Computed values

Calculations on the band of the O-H stretch of weakly hydrogen-bonded OH bonded to Hf and Si (one mode per cell) at the reacting site after the step Hf-O-H* + AlMe3 → Hf-O-AlMe2* + CH4 (earlier: HfCl4 binds at O-H and loses Cl as HCl, then H2O replaces the grafted group's Cl with OH, releasing HCl (three times)) on α-cristobalite SiO2(101) with 4.9 single silanols per nm² (1.6 nm² cell) with DFT-PBEsol (remark: not checked against measurements; the product may have lower forms) yield an infrared intensity (per cell, field normal to the surface) of 43 km/mol.
With DFT-HSE06, we obtain for Fe on Ge's site in rutile GeO2 (P42/mnm) (net spin 3 μB at charge +1 and 2 μB at charge 0) (remark: such values missed their lab check) a relaxation energy (charge +1, from the geometry of charge 0) of 0.63 eV, a Huang Rhys factor (charge +1, from the geometry of charge 0) of 9.6, an effective phonon energy (charge +1, along the +1/0 configuration coordinate) of 50 meV, a relaxation energy (charge 0, from the geometry of charge +1) of 0.66 eV, a Huang Rhys factor (charge 0, from the geometry of charge +1) of 9.8 and an effective phonon energy (charge 0, along the +1/0 configuration coordinate) of 53 meV.
Calculations on an intermediate of the gas-phase silylation IrCl(CO)3 + SiH2Cl2 → Ir(SiHCl2)(CO)3 + HCl (singlet, whose only reacting bonds are the old Ir-Cl and the new Ir-Si) with ωB97X-D3(BJ) yield a H-Cl distance (bond that the reaction forms) of 2.90 Å and a H-Cl Mayer bond order (bond that the reaction forms) of 0.00.
Calculations on a Zn atom (bonded to 4 O; 3.96 Å from the defect) at an O vacancy holding two H (charge +2; as one H on metal and a hydroxyl; the missing O was bonded to 2 Ga and 1 Zn; nearest metals Ga at 1.8 Å, Ga at 1.9 Å, Zn at 3.2 Å, Ga at 3.4 Å and Ga at 3.5 Å) in a-Ga-Zn-O (cation ratio Ga:Zn = 2:1) with HSE06 on r2SCAN geometries (remark: such values missed their lab check; a learned potential made the glass) yield a quadrupole coupling C_Q of ⁶⁷Zn of -16.3 MHz.
With DFT-HSE06, we obtain for a substitutional Se atom paired with the Cl interstitial in diamond cubic Si (Fd-3m) (μ_tot(q = +1) = 0 μB, μ_tot(q = 0) = 1 μB) (remark: it has rearranged away from the named sites; depends on the cell's size; from an extrapolated curve; such barriers missed their lab check, and real ones can be far lower) a classical capture barrier from the configuration-coordinate curves (electron capture at charge +1) of 0.04 eV.
Calculations on anatase TiO2:Zn,H (1 Zn replacing Ti, 2 interstitial H, 16-formula-unit cell) (most stable configuration found, fully relaxed cell, P1 symmetry) with DFT-PBEsol (remark: not checked against measurements) yield a lowest zone-center optical phonon (50-atom cell, no LO-TO splitting) of 69 cm-1 and a highest zone-center optical phonon (50-atom cell, no LO-TO splitting) of 3329 cm-1.
With DFT-HSE06, we obtain for a Ca dopant on an Al site paired with a Sc dopant on an Al site in wurtzite AlN (charge +1, spin 1, about Cs symmetry, nucleus: N with 3 Al at 1.90 to 1.94 Å and 1 Ca at 2.22 Å, with the most spin, mean of 2 alike) a principal ¹⁴N hyperfine value (smallest in size) of -6.25 MHz, a principal ¹⁴N hyperfine value (middle in size) of -6.27 MHz, a principal ¹⁴N hyperfine value (largest in size) of 47.5 MHz and a core-polarization part of the isotropic ¹⁴N hyperfine coupling of -17.8 MHz.
Calculations on the reaction 1/2 S2(g) → S(surface) on initially bare Cu(100), after adsorbing 11.8 S per nm² (1.01 nm² cell) with RPBE//r2SCAN+rVV10 (remark: r2SCAN+rVV10 missed its lab check; a rebuilt layer, which a real surface needn't reach) yield a mean reaction energy (from zero up to this coverage) of -1.26 eV and a mean reaction energy (from 7.9 per nm² up to this coverage) of -0.93 eV.